Calculated properties

Calculations on a sheet of GeAsSe with PBE yield a unit-cell edge length a of 5.120 angstrom, a unit-cell parameter b of 10.37 angstrom, an average nearest-neighbor distance ⟨dNN⟩ of 2.425 angstrom, a thickness between the outermost atoms of 3.430 angstrom, a shortest Ge–X distance (X in the first shell) of 2.389 angstrom and a d_max from Ge to its first coordination shell of 2.510 angstrom.